P4/nmm PbBrF(001) on F-43m GaAs(110) / r2SCAN+rVV10 / work of separation W_sep: 0.176 J m-2 / closest atomic contact across the interface: 3.58 Å / interfacial dipole energy: -0.0110 eV
lithium selenide (110) on top of tetragonal lead titanate (100) / r2SCAN+rVV10 / work of separation W_sep: 0.985 J m-2 / closest atomic contact across the interface: 2.07 Å / interfacial dipole energy: 0.899 eV
aluminum fluoride (01-12) on top of tellurium trioxide (01-12) / r2SCAN+rVV10 / work of separation W_sep: 2.42 J m-2 / closest atomic contact across the interface: 1.82 Å / interfacial dipole energy: 0.700 eV
titanium disilicide (001) (Cmcm) on top of IGZO(11-20) / r2SCAN+rVV10 (remark: this method failed a lab check: work of separation) / work of separation W_sep: 1.60 J m-2
FeNi(001) on top of cubic tantalum nitride (100) / r2SCAN+rVV10 / work of separation W_sep: 3.03 J m-2 / closest atomic contact across the interface: 2.17 Å / work function difference (FeNi minus TaN): 1.39 eV
P-3m1 HfS2(0001) on 6H SiC(0001)B / r2SCAN+rVV10 / work of separation W_sep: 0.794 J m-2 / closest atomic contact across the interface: 2.21 Å / interfacial dipole energy: 0.191 eV
C2/c SnNb2O6(100) on P63/mmc MoSe2(0001) / r2SCAN+rVV10 / work of separation W_sep: 0.218 J m-2 / closest atomic contact across the interface: 3.42 Å / interfacial dipole energy: 0.0368 eV
P63/mmc Zr(10-10) on P21/c GeS2(001), fit 2 / r2SCAN+rVV10 (remark: this method failed a lab check: work of separation) / work of separation W_sep: 3.81 J m-2
tetracalcium trialuminate (100) on top of barium stannate (100) / r2SCAN+rVV10 / work of separation W_sep: 1.67 J m-2 / closest atomic contact across the interface: 1.79 Å / interfacial dipole energy: -0.240 eV
rhombohedral germanium telluride (11-20) on top of thallium indium ditelluride (110) / r2SCAN+rVV10 / work of separation W_sep: 0.362 J m-2 / closest atomic contact across the interface: 3.05 Å / interfacial dipole energy: 0.665 eV
trinickel diselenide (11-20) on top of platinum diselenide (0001) / r2SCAN+rVV10 / work of separation W_sep: 1.72 J m-2 / closest atomic contact across the interface: 2.27 Å / work function difference (Ni3Se2 minus PtSe2): -0.368 eV
Fm-3m Al(110) on Pbam PbZrO3(001) / r2SCAN+rVV10 (remark: this method failed a lab check: work of separation) / work of separation W_sep: 1.38 J m-2
calcium oxide (100) on top of boron suboxide (01-12) / r2SCAN+rVV10 / work of separation W_sep: 1.44 J m-2 / closest atomic contact across the interface: 1.46 Å / interfacial dipole energy: -3.06 eV
palladium(100) on top of lanthanum fluorosulfide (101), coincidence cell 3 / r2SCAN+rVV10 (remark: this method failed a lab check: work of separation) / work of separation W_sep: 1.95 J m-2
I4/mmm Sr2ZnN2(001) on Fm-3m BaO(100) / r2SCAN+rVV10 / work of separation W_sep: 1.53 J m-2 / closest atomic contact across the interface: 2.49 Å / interfacial dipole energy: -0.306 eV
interface between scandium trialuminide (111) and Sn-terminated zirconium tin carbide (0001) / r2SCAN+rVV10 / work of separation W_sep: 2.10 J m-2 / work of adhesion (capped at twice the metal surface energy): 2.10 J m-2 / contact angle θ: 66.5 deg / film–substrate separation: 2.50 Å